First-principles data

DFT-LDA gives the (100) surface of SrIr2In2 (I4/mmm) (6.7 Å film) a density of states within about 0.2 eV of the Fermi level of 0.444 states/eV per atom.
HSE06 hybrid DFT predicts that the (001) surface of Ta3Mo8 (C2/m) (11.9 Å film) has a density of states within about 0.2 eV of the Fermi level of 0.578 states/eV per atom.
r2SCAN meta-GGA gives orthorhombic MnFe₂Ni₃ (1 1 0) (Amm2) (6.1 Å film) a density of states within about 0.2 eV of the Fermi level of 0.632 states/eV per atom, a spin polarisation near the Fermi level of -60.78 % and a largest spin moment on one atom of 4.028 μB.
HSE06 hybrid DFT predicts that the (101) surface of ZrTa2Si2 (P4/mbm) (9.3 Å film) has a density of states within about 0.2 eV of the Fermi level of 0.415 states/eV per atom.
DFT (PBEsol) predicts that tetragonal ordered Ba₀.₇₅Ca₀.₂₅ (1 1 0) (P4/mmm) (13.5 Å film) has a density of states within about 0.2 eV of the Fermi level of 1.530 states/eV per atom.
r²SCAN+SOC gives rhombohedral BaPdAg₂In₄ (10-10) (R-3m) (6.7 Å film) a density of states within about 0.2 eV of the Fermi level of 0.390 states/eV per atom.
SCAN+rVV10 predicts that tetragonal ScZrBi (0 0 1) (P4/nmm) (7.9 Å film) has a density of states within about 0.2 eV of the Fermi level of 0.765 states/eV per atom.
BEEF-vdW gives monoclinic HfZr₅N₅ (1 0 0) (C2/m) (9.6 Å film) (remark: doubtful) a density of states within about 0.2 eV of the Fermi level of 0.523 states/eV per atom.